Simulation summary

PET-MAD-S 1.6 (machine-learned potential) gives WGeSiO6 (P2) ((001) plane strained biaxially by -2%) a volume of 15.2 Å³ per atom.